Computed values

Within r²SCAN+rVV10, Rb2CuVCl6 (C2/m) is found to have a V/N of 24.4 Å3/atom.

MgOsSi2 (#63) was studied in DFT (r2SCAN), where its V/N equals 14.7 Å3/atom.

ordered LiBa0.5Sr0.5P (#164) was studied in DFT (r2SCAN), where its V/N equals 23.9 Å3/atom.

CeCl2F (C2/c) was studied in DFT (r2SCAN), where its bulk modulus B_0 equals 51 GPa.

Within DFT (r2SCAN), Na2Tl3MnS4 (#1) is found to have a net spin moment of 0.00 μ_B/atom.

Cs2Co2O5 (#66) was studied in DFT (r2SCAN), where its E_f equals -1.31 eV atom⁻¹.

tellurium trioxide (TeO3) (#74) was studied in DFT (r2SCAN), where its ρ_calc equals 5.99 g/cm^3, its energy above the convex hull of competing phases equals 51 meV atom⁻¹ and its cohesive energy of the solid equals 3.58 eV atom⁻¹. Experiment gives TeO3 (α) a density of 5.07 g/cm³.

Within r²SCAN+rVV10, Mg3IBr5 (#157) is found to have a V/N of 28.1 Å3/atom.